[DD-PBE0 on r2SCAN geometries] Sr atom inserted into amorphous La2O3, midgap Fermi level (remark: not checked against measurements; a learned potential made the glass; this method may prefer other sites): preferred charge state = 2 e
[r2SCAN+rVV10 on r2SCAN geometries] initially bare Mo(110), then modified (added Br: 3.6 per nm²), recoil ejection of Br from the surface, kick along the outward normal to the Br atom, which has 3 Br-Mo bonds to the surface and is outermost, 0.84 nm² cell at 0 K (remark: the same calculation in r2SCAN missed its lab check on differences between elements' cohesive energies): neutral Br removal energy at frozen geometry = 4.37 eV